Computed values

r²SCAN on r²SCAN+rVV10 geometries predicts that a Co atom (in C2CoO2; bonded to 2 C, and to 2 O of the surface) of the adsorbed product of the step O-H* + CoCp(CO)2 → O-Co(CO)2* + CpH on (0001)-oriented α-Al2O3 with its surface hydroxylated to 15.3 bridging OH per nm² (surface concentration Γ = 0.73 nm⁻²) (remark: the product may have lower forms) has a ground-state QTAIM charge of Co of 0.80 e.
r²SCAN gives vacancy-assisted cobalt migration in nickel disilicide (NiSi2) (space group Fm-3m) (occupying the Ni lattice site, associated with a missing Ni atom) a net atomic charge of Co from Bader analysis, lowest-energy state of -1.01 e, a magnetic moment of the cobalt atom in the minimum-energy configuration of 0 μ_B, a relaxation volume Ω_rel of the lowest-energy state of -9.3 Å³ and a minimum Co-Si distance in the ground state of 2.31 Å.
r²SCAN predicts that Co migration by the interstitial mechanism in IrO2 (space group P42/mnm) has a Bader charge on Co at the saddle point of 1.18 e, a Co magnetic moment at the saddle point of 2.26 μ_B, a transition-state relaxation volume of 9.8 Å³, a nearest cobalt-oxygen distance at the transition state of 1.89 Å and a nearest cobalt-iridium distance at the transition state of 2.39 Å.
r²SCAN on r²SCAN+rVV10 geometries predicts that a surface Co atom (bonded to 9 Co, and to C of the adsorbate; 0.1 Å above the adsorbate-free surface's top heavy atom; one of 3 alike) beside reacted AlHMe2 (split into CH3Al (on Co), H (on Co) and CH3 (on Co)) on bare Co(0001) (coverage 1.19 per nm²) (remark: other products may be lower) has a ground-state QTAIM charge of Co of 0.12 e, a QTAIM charge of Co in the presence of the core hole, including the hole's charge of 0.00 e, a ground-state spin moment on the cobalt atom of 1.82 μ_B and a local spin moment of Co in the presence of the core hole of 0.48 μ_B.
r²SCAN on r²SCAN+rVV10 geometries predicts that a Co atom (bonded to H and 4 C, and to 3 Rh of the surface) of intact adsorbed CoCp2 on Rh(111) (clean surface) (surface concentration Γ = 1.01 nm⁻²) (remark: partly dissociated, with a bond stretched by over 18%; includes a rearrangement of the slab; may include a change of magnetic state) has a QTAIM charge of Co in the presence of the core hole, including the hole's charge of 0.34 e, a local spin moment of Co in the presence of the core hole of 0.00 μ_B and an adsorbate's uptake of Bader electrons in response to core ionisation (overstates the charge transfer) of 1.13.